Simulation summary

W3MoSi8 [Cmmm], -0.5% equibiaxial strain in (100); GGA-PBE (remark: doubtful: the average over energy may be far from the value at the Fermi level itself, and can even change the other way); electronic density of states near the Fermi level (within about 0.4 eV) 0.124 states/eV per atom
Co7Ge4 [P-6m2]; LDA; electronic density of states near the Fermi level (within about 0.4 eV) 1.136 states/eV per atom; spin polarization ratio near the Fermi energy -17.97 %; largest local spin magnetic moment μ_spin 0.673 μ_B
Nb6AsP5 [Imm2]; GGA-PBEsol; electronic density of states near the Fermi level (within about 0.4 eV) 0.264 states/eV per atom
MnFe2Pt3Ni6 [Pmm2], +3.6% biaxial strain in the (100) plane, other dimensions held; GGA-PBEsol; electronic density of states near the Fermi level (within about 0.4 eV) 0.811 states/eV per atom; spin polarization ratio near the Fermi energy -40.00 %; largest local spin magnetic moment μ_spin 3.546 μ_B; E_strain 42.14 meV atom⁻¹; average of the two in-plane principal stresses (tension taken as positive) 14.81 GPa